Calculations on Ga_Ni^{×} (next to 6 Ga, 1 Ge and 6 Ni) in Ni4Ga3Ge (space group R3) (32-atom cell) with r2SCAN+rVV10 yield a DOS within ~0.4 eV of EF of 0.316 states/eV per atom.

With LDA, we obtain for Vac_Ti^{×} in Ti2Ir (space group I4/mmm) (27-atom cell) a DOS within ~0.4 eV of EF of 0.849 states/eV per atom.

With WC, we obtain for NbB (space group Fm-3m) a DOS within ~0.4 eV of EF of 0.228 states/eV per atom.

Calculations on Mn substituting for Fe in FeGa5 (space group I4/mcm) (1 in 8) with PBEsol yield a DOS within ~0.4 eV of EF of 0.573 states/eV per atom, a spin polarization P close to the Fermi level of -24.70 %, a net magnetic moment of the simulation cell (spin only) of 7.08 μB and a highest spin moment of any atom of 1.805 μB.

With HSE03, we obtain for Vac_C^{×} (site 2 of 6) in Cr3WMo2C6 (space group P3m1) (48-atom cell) a DOS within ~0.4 eV of EF of 0.235 states/eV per atom.

With PBEsol, we obtain for a neutral Ge-on-Ti antisite (14-fold site) in Ti5Ge3 (space group Fmmm) (32-atom cell) a DOS within ~0.4 eV of EF of 0.917 states/eV per atom.

Calculations on Ni7Ge (space group P-6m2) with revTPSS yield a DOS within ~0.4 eV of EF of 1.323 states/eV per atom, a spin polarization P close to the Fermi level of -45.27 % and a highest spin moment of any atom of 0.588 μB.

With vdW-DF3-opt1, we obtain for Sc4Ag2CuAl (space group R-3m) a DOS within ~0.4 eV of EF of 0.914 states/eV per atom.

Calculations on Hf2VGe2 (space group P4/mbm) with optB88-vdW yield a DOS within ~0.4 eV of EF of 0.640 states/eV per atom.

Calculations on Vac_Y^{×} in YRh2NiSi2 (space group Imma) (36-atom cell) with PBEsol yield a DOS within ~0.4 eV of EF of 0.365 states/eV per atom.

Calculations on Ga_Pt^{×} in ScPtGa (space group P-6m2) (36-atom cell) with r2SCAN yield a DOS within ~0.4 eV of EF of 0.482 states/eV per atom.

Calculations on W_V in V3Co (space group Pm-3n) (1 in 24) with PBEsol yield a DOS within ~0.4 eV of EF of 1.079 states/eV per atom.